First-principles data

SnPtS₄ (P2/m, no. 10) by PBE+D3(BJ) => lattice parameter a 5.300 Å, cell parameter along the b axis 3.628 Å, length of lattice vector c 6.251 Å, volumetric mass density 6.107 g/cc, average nearest-neighbor distance ⟨dNN⟩ 2.428 Å, β (conventional cell) 90.78 deg
WSiC₂ (P3m1, no. 156) by DFT-PBEsol => lattice parameter a 3.093 Å, length of lattice vector c 11.08 Å
InGaTe₂ (P6₃mc, no. 186) by r²SCAN+D3(BJ) => lattice parameter a 4.184 Å, length of lattice vector c 17.50 Å, volumetric mass density 5.503 g/cc, average nearest-neighbor distance ⟨dNN⟩ 2.683 Å, mean interlayer spacing ⟨d⟩ 8.753 Å
dicalcium nitride (R3̄m, no. 166) by DFT-r2SCAN => lattice parameter a 3.602 Å, length of lattice vector c 19.29 Å, volumetric mass density 2.164 g/cc, average nearest-neighbor distance ⟨dNN⟩ 2.426 Å, shortest interatomic distance d_min 2.426 Å [experiment: a = 3.638 Å (anti-CdCl2 type)]
WMoS3Te (P3m1), Sb substituting for Te, 1 in 4 by PBE+D3(BJ) => lattice parameter a 3.212 Å, length of lattice vector c 12.55 Å, mean dopant–neighbour distance over the 3 closest atoms 2.792 Å, lattice volume change on a per-atom basis -0.641 %
K5Cl3Br2 (R-3m) by DFT-PBEsol => lattice parameter a 4.482 Å, length of lattice vector c 55.02 Å, volumetric mass density 2.402 g/cc, average nearest-neighbor distance ⟨dNN⟩ 3.152 Å, shortest interatomic distance d_min 3.131 Å
2H-tin disulfide (P3̄m1, no. 164), Sb replacing Sn, 1 in every 9 substituted by PBE+D3(BJ) => lattice parameter a 3.669 Å, length of lattice vector c 5.777 Å, mean dopant–neighbour distance over the 6 closest atoms 2.630 Å, lattice volume change on a per-atom basis 0.124 %
Li2MnTa3O8 (R3m) by DFT-PBEsol => lattice parameter a 5.944 Å, length of lattice vector c 15.52 Å, volumetric mass density 7.760 g/cc, average nearest-neighbor distance ⟨dNN⟩ 1.997 Å, mean interatomic distance between lithium and its 4 nearest neighbouring atoms 2.067 Å
Ge₃Si₅ (Cm, no. 8) by DFT (LDA) => lattice parameter a 14.40 Å, cell parameter along the b axis 3.864 Å, length of lattice vector c 6.694 Å
CsErSe₄ (P4/nbm, no. 125) by DFT-PBEsol (remark: not the ground state) => lattice parameter a 6.134 Å, length of lattice vector c 8.989 Å, volumetric mass density 6.050 g/cc, average nearest-neighbor distance ⟨dNN⟩ 2.699 Å, shortest interatomic distance d_min 2.403 Å
Ti2HfCN2 (I4/mmm) by DFT-PBEsol => lattice parameter a 3.101 Å, length of lattice vector c 12.92 Å, volumetric mass density 8.402 g/cc, average nearest-neighbor distance ⟨dNN⟩ 2.106 Å, shortest interatomic distance d_min 2.064 Å
In₃GaSe₂S₂ (Pm, no. 6) by DFT-PBE => lattice parameter a 5.089 Å, cell parameter along the b axis 4.005 Å, length of lattice vector c 10.57 Å
theta-Al2Cu (I4/mcm) by DFT-r2SCAN => lattice parameter a 5.988 Å, length of lattice vector c 4.812 Å [experiment: a = 6.05, c = 4.88 Å (C16)]
La₃ScGe₃ (P6̄m2, no. 187), Zr replacing Sc, 1 in every 4 substituted by DFT-PBE => lattice parameter a 4.694 Å, length of lattice vector c 10.58 Å, mean dopant–neighbour distance over the 3 closest atoms 2.701 Å, lattice volume change on a per-atom basis -0.197 %
Pd2BC2 (I4/mmm) by DFT-PBE => lattice parameter a 2.898 Å, length of lattice vector c 13.82 Å, volumetric mass density 7.086 g/cc, average nearest-neighbor distance ⟨dNN⟩ 1.741 Å, shortest interatomic distance d_min 1.468 Å
Cu3Sn (P63/mmc) by DFT-PBEsol => lattice parameter a 5.492 Å, length of lattice vector c 4.238 Å, volumetric mass density 9.281 g/cc, average nearest-neighbor distance ⟨dNN⟩ 2.602 Å, shortest interatomic distance d_min 2.566 Å [experiment: Cu3Sn (phase not stated): density 8.9 g/cm³ (298 K)]
indium arsenide, thin (110)-oriented layer, around 11 Å in thickness by DFT-PBE => lattice parameter a 4.365 Å, cell parameter along the b axis 6.173 Å, average nearest-neighbor distance ⟨dNN⟩ 2.662 Å, distance between the outermost atomic planes 9.273 Å
aluminum arsenide, thin (101̄0)-oriented layer, around 14 Å in thickness by DFT-PBEsol => lattice parameter a 4.011 Å, cell parameter along the b axis 6.591 Å, average nearest-neighbor distance ⟨dNN⟩ 2.432 Å, distance between the outermost atomic planes 12.07 Å
SrFe2As2 (I4/mmm) by DFT-PBE (remark: doubtful) => lattice parameter a 3.973 Å, length of lattice vector c 11.66 Å, volumetric mass density 6.300 g/cc, average nearest-neighbor distance ⟨dNN⟩ 2.517 Å, shortest interatomic distance d_min 2.324 Å [experiment: a = 3.92, c = 12.4 Å (tetragonal, 300 K), density 6.098 g/cm³ (ThCr2Si2 type, single crystal, 250 K, single-crystal x-ray diffraction)]
HfZr₄C₂N₃ (C2/m, no. 12) by DFT-PBE => lattice parameter a 5.677 Å, cell parameter along the b axis 3.278 Å, length of lattice vector c 13.51 Å
WMoTe₄ (P2₁/m, no. 11) by PBE+D3(BJ) => lattice parameter a 6.299 Å, cell parameter along the b axis 3.478 Å, length of lattice vector c 13.46 Å
In₅AlN₆ (P3m1, no. 156) by DFT-PBEsol => lattice parameter a 3.460 Å, length of lattice vector c 16.89 Å
In2ScAlO6 (P-6m2), Cl substituting for O (next to 1 Al), 1 in 18 by DFT-PBEsol => lattice parameter a 3.381 Å, length of lattice vector c 12.60 Å, average nearest-neighbor distance at the doped site 2.242 Å, lattice volume change on a per-atom basis 4.941 %
Al₃PAs₂ (I4̄m2, no. 119), Be replacing Al (next to 4 As), 1 in every 15 substituted by DFT-r2SCAN => lattice parameter a 3.946 Å, length of lattice vector c 16.70 Å, mean dopant–neighbour distance over the 4 closest atoms 2.284 Å, lattice volume change on a per-atom basis -1.652 %